Computed values

amorphous 2:1:1 indium-gallium-zinc oxide, In atom (bonded to 5 O; 2.59 Å from the defect) at interstitial H (charge +1; as a hydroxyl; nearest metals Ga at 2.5 Å, In at 2.6 Å, In at 2.6 Å, Zn at 2.8 Å and In at 2.9 Å)
functional: LAK on r2SCAN geometries
remark: such values missed their lab check, which had only other elements; a learned potential made the glass
nuclear quadrupole interaction constant C_Q(¹¹⁵In): 142 MHz

cyclo[CH2CH2CH2CH2CH2] adsorbed on Si-terminated Mo3Si(110)
functional: RPBE//rev-vdW-DF2
remark: the same calculation in rev-vdW-DF2 missed its lab check
adsorption energy E<sub>ads</sub> (negative = bound): 0.25 eV
formation energy relative to CH<sub>4</sub>(g) and H<sub>2</sub>(g): 4.35 eV

interstitial H in amorphous Ga-Zn oxide (Ga:Zn = 1:5), 150-atom sample no. 7
functional: r2SCAN
remark: a learned potential made the glass; not checked against measurements
E<sub>mean</sub> over all O sites − E<sub>min</sub> (lowest found), charge state +1: 0.84 eV
std. dev. of E over all O sites, charge state +1: 0.36 eV

cubic Cu [Fm-3m], interstitial H paired with Si substituting for Cu, separated by 3.99 Å, 1 host atom adjacent to both, 6 Cu around H, 108-site supercell
functional: RPBE on rescaled r2SCAN geometries
remark: not checked against measurements
binding energy of the complex (positive if association is favoured): 0.001 eV

Zr(NEtMe)4 adsorbed on bare α-Al2O3(0001), not dissociated, surface concentration 0.73E14 cm-2
functional: rev-vdW-DF2//r2SCAN+rVV10
remark: not checked against measurements
adsorption energy (negative if bound): -5.68 eV

B + Ni system (two neutral atoms in free space), energies in the center-of-mass system, collision at zero impact parameter, lowest state found
functional: scalar-relativistic ωB97M-V
remark: not checked against measurements
internuclear separation at closest approach for E = 1000 eV: 0.3179 angstrom
internuclear separation at closest approach for E = 3000 eV: 0.196 angstrom

zinc-blende AlSb, substitutional C impurity at the Al site, charge state +1, free-carrier scattering neglected, defect concentration 1 × 10²⁰ cm⁻³
functional: PBEsol (partly with r2SCAN force constants) + T-matrix and Boltzmann transport
remark: the same calculation in r2SCAN missed its lab check on dopants that give free carriers; the defect's scattering is probably a little low
average phonon-defect scattering rate at 0.5 THz: 0.027 ns⁻¹
average phonon-defect scattering rate at 1 THz: 0.88 ns⁻¹
average phonon-defect scattering rate at 1.5 THz: 27 ns⁻¹
average phonon-defect scattering rate at 2 THz: 93 ns⁻¹
average phonon-defect scattering rate at 3 THz: 79 ns⁻¹

Ti(CH<sub>3</sub>)Cl* → TiCl* + CH<sub>3</sub>* on Al-terminated Al<sub>3</sub>Ti(110)
functional: harmonic transition-state theory on r2SCAN+rVV10//rev-vdW-DF2
remark: the same calculation in rev-vdW-DF2 missed its lab check on barriers
log10(k<sub>1</sub>/s⁻¹), forward step, T = 200 °C: 5.0
log10(k<sub>1</sub>/s⁻¹), forward step, T = 300 °C: 6.6
log10(k<sub>1</sub>/s⁻¹), forward step, T = 400 °C: 7.6
log10 k<sub>b</sub> (s⁻¹ per site, unit coverages) at 300 °C: 8.9

amorphous SiO<sub>2</sub> surface with an OH density of 4.1 nm⁻², bis(ethylcyclopentadienyl)ruthenium adsorbed on a full inhibitor layer of CF3COOH (bound by CF3COOH + OH* → C2O2F3* + H2O; 3.4 per nm²), lateral cell area: 1.45 nm²
functional: rev-vdW-DF2//r2SCAN+rVV10
remark: not checked against measurements; crowded by its periodic images; one patch of a glass that a learned potential made; the slab has a lower form
molecular adsorption energy, E(surface + molecule) − E(surface) − E(molecule): -0.62 eV

amorphous WO3 with 4.1 OH per nm² (a model of tungsten's native oxide), HfCl4 adsorbed on a full inhibitor layer of acetic acid (bound by AcOH + OH* → C2H3O2* + H2O; 3.4 per nm²), less one molecule per cell,, 1.46 nm² cell
functional: HSE06-D3(BJ)//r2SCAN+rVV10
remark: not checked against measurements; a structure isn't fully relaxed; one patch of a glass that a learned potential made
molecular adsorption energy, E(surface + molecule) − E(surface) − E(molecule): -1.51 eV

amorphous 3:2:1 indium-gallium-zinc oxide, O atom (bonded to 3 In and 1 Ga; 3.09 Å from the defect) at an O vacancy (charge 0; the missing O was bonded to 2 In and 2 Ga; nearest metals In at 1.9 Å, Ga at 2.2 Å, In at 2.3 Å, Ga at 2.4 Å and In at 2.9 Å)
functional: LAK on r2SCAN geometries
remark: such values missed their lab check; a learned potential made the glass
NQCC C_Q for ¹⁷O: 2.04 MHz

wurtzite AlN [P63mc], P on Al's site, charge -2, atom: Al with 5 N at 1.93 to 2.07 Å, 4.6 Å from the defect
functional: HSE06 ΔSCF on r2SCAN geometries
remark: such values missed their lab check, which had only other elements
Al 2p core-level binding energy shift from the defect-free crystal: -0.97 eV

B-Ta2O5 [C2/c], Cl on O's site, on the 4e site with 2 Ta neighbours at a mean 1.91 Å, in the growth that favours it most, with chemical potentials relative to the elements of -2.05 eV for Cl and -4.21 eV for O
functional: r2SCAN with HSE06 band edges
remark: not converged with the cell's size; not checked against measurements
formation energy E<sub>f</sub> of the defect with charge +1 for a Fermi level at the top of the valence band: -2.55 eV
midgap formation energy: -0.18 eV

Ga–P bond cleavage in Ga(OH)<sub>2</sub>(H<sub>2</sub>O)-PH<sub>2</sub> (a cluster model of GaP) by H<sub>3</sub>PO<sub>4</sub> in aqueous solution, with 3 extra explicit water molecules and 1 M etchant, route where the new group first attaches to the metal
functional: ωB97M-V/SMD//B3LYP-D4
remark: this method missed its lab check; includes the metal's uptake of water; the metal may hold too few waters
electronic energy of the product complex relative to the isolated reactants: -97.7 kJ/mol

H-terminated GaN(0001) apart from the reaction site, reaction NH2* + H* → NH3(g) (recombinative desorption) at two neighbouring top atoms (B-NH2 and Ga-H), 0.75 ML H coverage, 1.05 nm² surface cell
functional: ωB97M-V//r2SCAN+rVV10
remark: not checked against measurements; the reference surface relaxed to a lower form
energy change of reaction, final state = separated products: 2.24 eV
reaction energy to the adsorbed products, before desorption: 0.99 eV
E<sub>des</sub> of the gaseous product: 1.25 eV

anatase TiO2 [I41/amd], vanadium (V, which isn't a vacancy) on Ti's site, in its lowest form at each charge
functional: DD-r2SCAN
remark: not checked against measurements
(0/+1) donor level above the valence band: 2.22 eV
shift per unit pressure of the (+1/0) defect level measured from the valence band edge, E<sub>T</sub> − E<sub>V</sub>: 5 meV/GPa
d[E<sub>C</sub> − ε(+1/0)]/dP: -7 meV/GPa

gaseous HfI3, name: hafnium triiodide
functional: ωB97M-V without VV10//ωB97X-D3(BJ)
remark: not checked against measurements
mean electronic polarisability at zero frequency: 21.9 Å³

cubic Co1 Si2 [Fm-3m], CaF2-type, [110] compression, all other stresses relaxed to zero
functional: r2SCAN
lowest phonon frequency at 4% compressive strain (small-supercell wavevectors, translational modes excluded, negative if imaginary): 2.41 THz

polar Pca2₁ phase of Hf<sub>0.5</sub>Zr<sub>0.5</sub>O<sub>2</sub> with 12.5 cat.% Ga and compensating vacancies on 3.12% of O sites, cell and ions relaxed to zero stress, single Hf<sub>14</sub>Zr<sub>14</sub>Ga<sub>4</sub>O<sub>62</sub> SQS cell, single-domain state, 1 along the long axis, 3 along P measured from the fluorite phase
functional: HSE06
remark: not checked against measurements; the polar phase is strongly distorted
piezoelectric tensor element e33: -1.33 C m⁻²
piezoelectric tensor element e31: -1.70 C m⁻²
piezoelectric tensor element e32: -1.52 C m⁻²
piezoelectric tensor element e15: -0.18 C m⁻²
piezoelectric tensor element e24: 0.47 C m⁻²

beta-Si<sub>3</sub>N<sub>4</sub> [P6<sub>3</sub>/m], substitutional As impurity at the Si site, charge -2, spin 1/2, about C1 symmetry, nucleus: As with 2 N at 1.88 to 1.91 Å, part of the defect and with the most spin
functional: r2SCAN on HSE06 geometries
remark: this charge is never the stable one; the isotropic part lacks core polarization; in a test radical the isotropic part was over 25% off the all-electron value
⁷⁵As isotropic hyperfine coupling constant a<sub>iso</sub>: 142 MHz
axial hyperfine interaction parameter b for ⁷⁵As (where A∥ = a + 2b): 246 MHz

H interstitial in low-density amorphous InGaZnO<sub>4</sub> (5.53 g/cm³), realization no. 5 of the 168-atom cell
functional: DD-PBE0 + transition-state theory with r2SCAN prefactors
remark: a learned potential made the glass; the activation energy is too high, to judge by measurements
activation energy of the defect's diffusivity at charge +1, 100 to 400 °C: 1.50 eV
base-10 logarithm of the diffusivity prefactor D<sub>0</sub> in cm²/s in the +1 charge state, 100–400 °C: -1.6

the reaction O2* → 2 O* on Rh(111) precovered with 9.9 O per nm², 1.01 nm² cell
functional: harmonic transition-state theory on RPBE//rev-vdW-DF2
remark: the layer rearranges into a higher form than its reference, and a lower one may exist; the search may have missed a lower arrangement of the layer
log10 k<sub>b</sub> (s⁻¹ per site, unit coverages) at 300 °C: -0.2

a free-standing (001) film of 6 cation layers cut from polar orthorhombic (Pca21) HfO2, polar axis c, 1×2 cell, with 2 × (OH⁻ added on the positive face and H⁺ added on the negative face), doped with 1 Al for Hf and 1 F for O per 52 Å² cell, dopants in the outermost cation layer at the polarization's negative face
functional: r2SCAN+rVV10
remark: not checked against measurements; sensitive to the arrangement of H
dopant-induced shift in the vacuum-level step ΔE<sub>vac</sub> (P+ surface minus P− surface): -1.07 eV

gaseous Fe(Me-amd)2, Me-amd: N,N'-dimethylacetamidinato
functional: PBE0-D3(BJ)
remark: a ground state's spin is unsure
μ: 0.01 D
HOMO eigenvalue: -4.98 eV
theoretical H-L gap: 4.74 eV
ZPE: 685.6 kJ/mol
entropy at 298 K and standard pressure: 597 J/(mol K)
strongest infrared absorption peak, harmonic wavenumber: 1587 cm-1

a 3-atom Ni cluster on Si(100)-(2×1), with one H on each dimer atom, lowest form found, including any reaction with the surface
functional: PBEsol
remark: the same calculation in r2SCAN+rVV10 missed its lab check; an atom lies within the surface; it reacts with the surface, and a lower structure may well be missing
average adatom–adatom binding energy per atom of the cluster, isolated-adatom reference (positive = attractive): -0.07 eV
formation energy per atom relative to the bulk metal: 0.45 eV
mean adsorption energy per atom relative to free atoms (positive = exothermic): 5.00 eV

polar orthorhombic (Pca21) HfO2 with Si on 6.25% of the cation sites and uncompensated vacancies on 3.12% of the O sites, stress-free, one quasi-random Hf30Si2O62 cell, uniform polarization reversal through the tetragonal structure
functional: r2SCAN+rVV10
remark: the tetragonal structure is distorted
saddle-point volume per cation site: 32.97 Å³
theoretical band-gap energy (at the transition state): 1.88 eV

cubic C [Fd-3m], substitutional Sc, charge state +1, free-carrier scattering neglected, defect concentration 1 × 10²⁰ cm⁻³
functional: PBEsol (partly with r2SCAN force constants) + T-matrix and Boltzmann transport
remark: the same calculation in r2SCAN missed its lab check on dopants that give free carriers; rough, as its electronic state depends on the k-points; rough, as it relaxed to another structure than r2SCAN's; that move may be an artifact of one k-point; rough, as its distortion may be an artifact of one k-point
phonon heat conductivity at a temperature of 200 K: 818 W m⁻¹ K⁻¹
phonon heat conductivity at a temperature of 400 K: 387 W m⁻¹ K⁻¹
phonon heat conductivity at a temperature of 600 K: 337 W m⁻¹ K⁻¹

hydroxylated wurtzite ZnO(0001), OH_br density = 5.6 nm⁻² (br = bridging), reaction O-H* + Sn(NMe2)4 → O-Sn(NMe2)3* + HNMe2 (first ligand exchange), 1.08 nm² slab cell
functional: r2SCAN+rVV10
remark: this method missed its lab check on barriers; the polar slab has an unscreened field
E<sub>a</sub> (relative to the adsorbed state): 0.28 eV
transition-state energy relative to the separated reactants: -2.21 eV
reverse barrier from the adsorbed products: 0.62 eV
energetic span of the reaction path, desorption included (largest rise from any state to a later one): 0.90 eV

wurtzite GaN [P63mc], F on N's site next to a vacancy of Ga, charge +2, spin 3/2, about Cs symmetry, nucleus: F with 3 Ga at 2.09 to 2.14 Å, part of the defect, 3.56 Å from the atom with the most spin
functional: HSE06
remark: a state with opposed spins is lower; the ground state is unsure; in a test radical the isotropic part was over 25% off the all-electron value
principal fluorine-19 hyperfine coupling closest to zero: -1.71 MHz
¹⁹F hyperfine A-tensor eigenvalue with the second-largest absolute value: -2.17 MHz
largest-magnitude ¹⁹F HFC tensor principal component: 4.67 MHz
core-polarisation correction to a<sub>iso</sub>(¹⁹F): -1.39 MHz

O<sub>2</sub>/RhSi(011) (MnP-type, Si-terminated, axes b < a < c)
functional: RPBE//rev-vdW-DF2
remark: the same calculation in rev-vdW-DF2 missed its lab check
adsorption energy E<sub>ads</sub> (negative = bound): -1.65 eV
formation energy relative to H<sub>2</sub>O(g) and H<sub>2</sub>(g): 3.07 eV

monoclinic Hf1 O4 Zr1 [Pc], substitutional F impurity at the O site neighboring a substitutional Si impurity at the Hf site, polar orthorhombic phase, Hf and Zr in alternate (001) planes, charge -1, on the O site with 2 Hf at 2.13 to 2.25 Å and 2 Zr at 2.13 to 2.26 Å, atom: F with 1 Hf at 2.10 Å, 2 Zr at 2.17 to 2.35 Å and 3 O at 2.43 to 2.51 Å, part of the defect
functional: HSE06 ΔSCF on r2SCAN geometries
remark: such values missed their lab check, which had only other elements
F 1s core-level binding energy shift relative to substitutional F on the O site in charge state +1: -0.84 eV

indium zinc oxide (amorphous, 1 In per 2 Zn), O atom (bonded to 1 In and 3 Zn at 1.97 to 2.20 Å), undefected host, quenched structure no. 1
functional: HSE06 on r2SCAN geometries
remark: such values missed their lab check; a learned potential made the glass
NQCC C_Q for ¹⁷O: -1.97 MHz